We ran PBEsol ΔSCF on r2SCAN+rVV10 geometries on a surface Ru atom (bonded to 2 H and 9 Ru; level with the adsorbate-free surface's top heavy atom; one of 3 alike) beside reacted (3-aminopropyl)triethoxysilane (turned into C9H24NO3Si (with H from the slab, with no bond to the surface)) on Ru(0001) surface with a monolayer of hydrogen adsorbed at fcc hollow sites (coverage 0.63 per nm²) (remark: its lab check passed, but had no case like this; other products may be lower) and found that its binding energy Eb of the ruthenium 3d5/2 level with respect to the Fermi energy after calibration to one experimental line is 279.71 eV and its Ru 3d5/2 core-level shift with respect to the substrate line is -0.28 eV.

We ran rev-vdW-DF2 on the surface reaction HCN_ads → CN_ads + H_ads on single-crystal W(110) and found that its length of the breaking C-H bond in the transition state is 1.61 Å, its ν‡ (magnitude of the imaginary frequency, fixed slab) is 1040 cm⁻¹, its q_Bader(ads) at the TS is -1.49 e and its ZPVE correction to the forward barrier height is -0.16 eV.

When the gas-phase dissociative electron attachment e⁻ + Hf(CF3)(OMe)3 → Hf(CF3)(OMe)2 + OCH3⁻ is calculated with r2SCAN-D4//ωB97X-D3(BJ) (remark: not checked against measurements), the thermodynamic energy threshold E_thr at 0 K is 3.85 eV.

We ran r2SCAN with HSE06 band edges + a polaron self-interaction correction on fluorine replacing oxygen (FO) in tetragonal PbTiO₃ (on the 1b site with 1 Ti neighbours at a mean 1.76 Å) (remark: the host's gap is unsure; this method missed its lab check) and found that its donor level (0/+) above Ev is 2.52 eV and its donor level (0/+) below Ec is 0.54 eV.